RuTe8Cl2 (C2/c) by r2SCAN+rVV10 -> electron density-of-states effective mass 1.5 m0, effective conduction band density of states (300 K) 4.7e+19 per cm³, CB1–CB2 separation 0.55 eV, mh* 0.64 m0, DOS effective mass m*_DOS (holes) 1.3 m0, effective density of states for holes at room temperature 3.9e+19 per cm³
PbFe2F8 (I-42m, #121) by r2SCAN+U -> electron density-of-states effective mass 26 m0, effective conduction band density of states (300 K) 3.2e+21 per cm³, splitting between the lowest CB and the next like-spin CB 0.00 eV, mh* 2.4 m0, DOS effective mass m*_DOS (holes) 8.9 m0, effective density of states for holes at room temperature 6.6e+20 per cm³
ZnIn2Te2S2 (C2, #5) by r2SCAN+rVV10 -> electron density-of-states effective mass 0.19 m0, effective conduction band density of states (300 K) 2.1e+18 per cm³, CB1–CB2 separation 1.05 eV, mh* 0.36 m0, DOS effective mass m*_DOS (holes) 1.2 m0, effective density of states for holes at room temperature 3.2e+19 per cm³
Ba4CaZr5O15 (Cmmm, #65) by r2SCAN -> electron density-of-states effective mass 1.4 m0, effective conduction band density of states (300 K) 4.3e+19 per cm³, CB1–CB2 separation 0.00 eV, mh* 2.6 m0, DOS effective mass m*_DOS (holes) 4.4 m0, effective density of states for holes at room temperature 2.3e+20 per cm³
NaSrAsO4 (Pnma, #62) by r2SCAN -> electron density-of-states effective mass 0.48 m0, effective conduction band density of states (300 K) 8.4e+18 per cm³, CB1–CB2 separation 1.00 eV, mh* 7.2 m0, DOS effective mass m*_DOS (holes) 11 m0, effective density of states for holes at room temperature 8.9e+20 per cm³
KAg5Cl6 (C2/m, #12) by r2SCAN -> electron density-of-states effective mass 0.33 m0, effective conduction band density of states (300 K) 4.8e+18 per cm³, CB1–CB2 separation 2.77 eV, mh* 1.8 m0, DOS effective mass m*_DOS (holes) 5.8 m0, effective density of states for holes at room temperature 3.5e+20 per cm³
ordered Hg0.25Cd0.75Cl2 (R-3m, #166) by r2SCAN+rVV10 -> electron density-of-states effective mass 0.48 m0, effective conduction band density of states (300 K) 8.5e+18 per cm³, CB1–CB2 separation 1.20 eV, mh* 2.1 m0, DOS effective mass m*_DOS (holes) 5.0 m0, effective density of states for holes at room temperature 2.8e+20 per cm³
Ba4PtRe2O12 (C2/m, #12) by r2SCAN -> electron density-of-states effective mass 1.6 m0, effective conduction band density of states (300 K) 4.9e+19 per cm³, CB1–CB2 separation 0.32 eV, mh* 3.3 m0, DOS effective mass m*_DOS (holes) 9.0 m0, effective density of states for holes at room temperature 6.7e+20 per cm³
Ba2LaAg5O6 (C2/m, #12) by r2SCAN -> electron density-of-states effective mass 0.94 m0, effective conduction band density of states (300 K) 2.3e+19 per cm³, CB1–CB2 separation 0.33 eV, mh* 1.7 m0, DOS effective mass m*_DOS (holes) 3.4 m0, effective density of states for holes at room temperature 1.5e+20 per cm³
FrOsCl6 (C2/c, #15) by r2SCAN+rVV10 -> electron density-of-states effective mass 6.9 m0, effective conduction band density of states (300 K) 4.5e+20 per cm³, splitting between the lowest CB and the next like-spin CB 0.00 eV, mh* 6.0 m0, DOS effective mass m*_DOS (holes) 5.2 m0, effective density of states for holes at room temperature 2.9e+20 per cm³
Cs2Ag2TiS4 (P42/mcm) by r2SCAN+rVV10 -> electron density-of-states effective mass 0.95 m0, effective conduction band density of states (300 K) 2.3e+19 per cm³, CB1–CB2 separation 0.13 eV, mh* 0.71 m0, DOS effective mass m*_DOS (holes) 0.83 m0, effective density of states for holes at room temperature 1.9e+19 per cm³
KTl2InBr4 (P2/m, #10) by r2SCAN+rVV10 -> electron density-of-states effective mass 0.49 m0, effective conduction band density of states (300 K) 8.6e+18 per cm³, CB1–CB2 separation 0.25 eV, mh* 0.37 m0, DOS effective mass m*_DOS (holes) 0.52 m0, effective density of states for holes at room temperature 9.4e+18 per cm³
Sr4PbCeO8 (P2/m, #10) by r2SCAN -> electron density-of-states effective mass 1.0 m0, effective conduction band density of states (300 K) 2.7e+19 per cm³, CB1–CB2 separation 0.44 eV, mh* 6.4 m0, DOS effective mass m*_DOS (holes) 5.9 m0, effective density of states for holes at room temperature 3.6e+20 per cm³
Li4ScOsO6 (C2, #5) by r2SCAN -> electron density-of-states effective mass 8.4 m0, effective conduction band density of states (300 K) 6.1e+20 per cm³, splitting between the lowest CB and the next like-spin CB 0.01 eV, mh* 5.8 m0, DOS effective mass m*_DOS (holes) 5.2 m0, effective density of states for holes at room temperature 2.9e+20 per cm³
K2BiMoO4(PO4) (Ibca, #73) by r2SCAN -> electron density-of-states effective mass 3.2 m0, effective conduction band density of states (300 K) 1.4e+20 per cm³, CB1–CB2 separation 0.00 eV, mh* 2.5 m0, DOS effective mass m*_DOS (holes) 10 m0, effective density of states for holes at room temperature 8.3e+20 per cm³
γ-Na2ZrF6 by r2SCAN -> electron density-of-states effective mass 26 m0, effective conduction band density of states (300 K) 3.2e+21 per cm³, CB1–CB2 separation 0.00 eV, mh* 6.0 m0, DOS effective mass m*_DOS (holes) 8.7 m0, effective density of states for holes at room temperature 6.5e+20 per cm³